Task: estimate the DFT-PBEsol result for TaNbP2 in #44.
Answer: bulk modulus 211 GPa

Task: estimate the PET-OMat-S (machine-learned potential) result for In2Al2SbAs3 in #160.
Answer: bulk modulus 51 GPa